Crystal; Space group; Functional; Frequency of the lowest Γ-point optical mode (negative values denote imaginary frequencies) [cm⁻¹]
ε-FeSi; -; PET-MAD-S 1.6 (machine-learned potential); 207.1
TaVCo4; F-43m; MACE-MPA-0 (machine-learned potential); 47.68